formula & symmetry & system & functional & remark & result \\
\hline
PaRbO3 & Pm-3m, No. 221 & - & r²SCAN & - & bulk modulus 143 GPa \\
Ru2BaGe2 & I4/mmm, No. 139 & (0 0 1) facet & GGA-PBE & - & surface energy 0.75 J/m² \\
titanium diarsenide & Pnnm, No. 58 & - & r²SCAN & - & calculated band gap 0.00 eV \\
B2 BeCo & - & no spin & GGA-PBE & - & calculated band gap 0.00 eV \\
Au on Ag(111) at 1 Pa and 25 °C & - & - & PBE & counted from water less hydrogen & energy of adsorbed O 2.69 eV \\
type-A NiSi2/Si interface with Ir first and a doping concentration of 3 × 10²⁰ cm⁻³ & - & - & GGA-PBEsol & - & work of separation 2.59 J/m²; Fermi level's depth in the slab's own bands 0.00 eV \\
TaInHg2O6 & R-3, No. 148 & - & r²SCAN with spin-orbit coupling & - & spin splitting at the valence edge in r2SCAN 0.000 meV; Rashba coefficient of the valence edge in r2SCAN 0.00 eV Å; spin splitting at the conduction edge in r2SCAN 0.000 meV; Rashba coefficient of the conduction edge in r2SCAN 0.00 eV Å; valley splitting of the valence edge in r2SCAN 0.000 meV \\
Lu6Ge4O17 & P2/c, No. 13 & - & HSE & - & calculated band gap 5.37 eV \\